{"formula": "Bi2NiAlO6", "sg": "R3", "xc": "r2SCAN+U", "mean phonon frequency [cm-1]": 320, "Debye temperature of the mean phonon frequency [K]": 615, "widest phonon gap [cm-1]": 38, "zero point energy [meV/atom]": 59.6, "isochoric specific heat at 298 K [J/(g K)]": 0.333}